Crystal, Space group, System, Functional, Remark, Result
ordered Cd0.5Zn0.5S(110) surface, I-42d, film 7.9 angstroms in thickness, r²SCAN, -, calculated smallest direct gap 2.457 eV
Ba2PoMnO6(110) surface, Fm-3m, film 11.6 angstroms in thickness, GGA-PBEsol, not the ground state, net spin moment 0.30 μ_B/atom
Ag2Zn2TeO6, C2/m, "(010) surface, 4.6 Å film", r²SCAN+D3(BJ), -, surface energy 0.89 J/m^2
La3Pd4, R-3, "Ba incorporated on the La sublattice, 1 out of 12", r²SCAN+SOC, -, N(E) within ~0.4 eV of EF 0.541 states/eV per atom
Tl2Se2O5, P1, "neutral Tl vacancy defect (5-fold site), 27-atom supercell", HSE, -, average outward displacement of the defect's nearest neighbors 0.562 Å; maximum change in position of a host atom 1.605 Å
MgCdZn4O6, -, "thin film exposing the (100) face, ~13 Å thick ({001} of the parent tetragonal lattice), outermost Zn replaced by Cu", PBEsol+DMFT, -, highest long-lived on-site d-electron moment in the paramagnetic (PM) phase 0.557 Bohr magnetons; largest instantaneous d-electron local moment 0.929 Bohr magnetons; quasiparticle mass renormalisation 1.584
Pt2CuIn, P4/mmm, -, r²SCAN, -, N(E) within ~0.4 eV of EF 0.259 states/eV per atom; Hill shear modulus 68.47 GPa; Young's modulus (Voigt–Reuss–Hill average) 183.5 GPa; second-order elastic constant C11 257.5 GPa; second-order elastic constant C12 155.8 GPa; second-order elastic constant C13 160.1 GPa
Cs2PuCl6, P-3m1, "S incorporated on the Cl sublattice, 1 out of 18", r²SCAN, -, total magnetic moment per cell 11 Bohr magnetons